We ran LDA on an ultrathin sheet of calcium lead iodide (Ca2PbI6) in P-31m, trigonal (1-layer) (remark: doubtful: it includes the strain energy of another functional's geometry) and found that its ΔHf is -1.59 eV atom⁻¹.